Task: estimate the r²SCAN result for Pd8CuZn2 (space group C2/m, no. 12).
Answer: ⟨V_Bader⟩(Pd) 15.6 Å³, ⟨V_Bader⟩(Cu) 11.5 Å³ and ⟨V_Bader⟩(Zn) 10.9 Å³